{"formula": "baddeleyite-type HfO₂", "case": "pair made of a lithium interstitial and hafnium-site lanthanum (Liᵢ–La(Hf)), charge +1, spin 1/2, about C1 symmetry, nucleus: Hf with 7 O at 1.99 to 2.26 Å, 2.23 Å from the atom with the most spin", "xc": "PBEsol on HSE06 geometries", "remark": "the isotropic part lacks core polarization", "Hf-177 isotropic HFCC [MHz]": -13.6, "¹⁷⁷Hf anisotropic hyperfine parameter b (A∥ = a + 2b) [MHz]": -0.66}